Calculated properties

Q: What does hybrid DFT (HSE06) give for CsNaSe in P4/nmm?
A: The computed least direct gap is 3.23 eV.

Task: estimate the hybrid DFT (HSE06) result for ThTaN3 in Pm-3m.
Answer: computed least direct gap 0.90 eV

Task: estimate the hybrid DFT (HSE06) result for Cs2TlAlF6 in Fm-3m.
Answer: computed least direct gap 7.02 eV

Task: estimate the hybrid DFT (HSE06) result for NaZnPS4 in I-4.
Answer: computed least direct gap 3.47 eV

Q: What does DFT (r2SCAN) give for LaLiSn in No. 216?
A: The computed least direct gap is 0.79 eV.

Q: What does hybrid DFT (HSE06) give for TlPbTeI in Cmc21?
A: The computed least direct gap is 1.72 eV.

Q: What does hybrid DFT (HSE06) give for Ga<sub>2</sub>P<sub>4</sub>Zn in No. 4?
A: The computed least direct gap is 2.08 eV.

Q: What does hybrid DFT (HSE06) give for KO<sub>2</sub>Sb in No. 15?
A: The computed least direct gap is 2.93 eV.